First-principles data

## zinc blende silicon carbide, point defect Ir_Si, 1×10²⁰ cm⁻³ of defects in the +1 charge state, neglecting phonon-carrier scattering
PBEsol (partly with r2SCAN force constants) + T-matrix and Boltzmann transport results
remark: the same calculation in r2SCAN missed its lab check on dopants that give free carriers; the defect's scattering is probably a little low; from a small supercell, whose images affect the defect strongly
lattice thermal conductivity at 300 K (with only the defect's force-constant change): 341 W/(m K)